Formula, Symmetry, Functional, Result
Y2Ir3Ge5, #36, DFT (r2SCAN), states at Fermi level with spin-orbit coupling 0.37 per eV per atom
LaZnSnH, #129, DFT (r2SCAN), states at Fermi level with spin-orbit coupling 0.08 per eV per atom
La3Au9In2, #71, DFT (r2SCAN), states at Fermi level with spin-orbit coupling 0.44 per eV per atom
Ba3Sn13, #38, DFT (r2SCAN), states at Fermi level with spin-orbit coupling 0.47 per eV per atom
TiVIr2, #63, DFT (r2SCAN), states at Fermi level with spin-orbit coupling 0.53 per eV per atom; cohesive energy with spin-orbit coupling 6.31 eV/atom
La3RhSn3Ge2, #189, DFT (r2SCAN), states at Fermi level with spin-orbit coupling 0.73 per eV per atom
La5PtGe2, #55, DFT (r2SCAN), states at Fermi level with spin-orbit coupling 0.66 per eV per atom
Pt2CuGa, #139, DFT (r2SCAN), states at Fermi level with spin-orbit coupling 0.24 per eV per atom
Ti3PtGa2, P4/mmm, DFT (r2SCAN), states at Fermi level with spin-orbit coupling 0.47 per eV per atom
MnCo4Sn6, #8, DFT (r2SCAN), states at Fermi level with spin-orbit coupling 0.44 per eV per atom
LaAuAsF, #129, DFT (r2SCAN), states at Fermi level with spin-orbit coupling 0.007 per eV per atom
MgAuZn, #189, DFT (r2SCAN), states at Fermi level with spin-orbit coupling 0.24 per eV per atom
Li2AgBi, #216, DFT (r2SCAN), states at Fermi level with spin-orbit coupling 0.04 per eV per atom
Ta3Fe8In, #156, DFT (r2SCAN), states at Fermi level with spin-orbit coupling 0.65 per eV per atom
ScTaFeRu, #99, DFT (r2SCAN), states at Fermi level with spin-orbit coupling 0.31 per eV per atom; cohesive energy with spin-orbit coupling 5.91 eV/atom
MgAg3Sn2, Cmcm, DFT (r2SCAN), states at Fermi level with spin-orbit coupling 0.32 per eV per atom